Computed values

DFT (PBEsol) run on Ru(0001), with a quarter layer of O in hcp hollows (2×2), band of the umbrella of CH3 bonded to In (2 modes per cell) at the reacting site after the step InMe3 → InMe2* + Me*, 1.0 nm² cell (remark: not checked against measurements; another conformer than in r2SCAN+rVV10; the product may have lower forms) finished: integrated IR absorption intensity per cell, polarised along the surface normal = 0.3 km/mol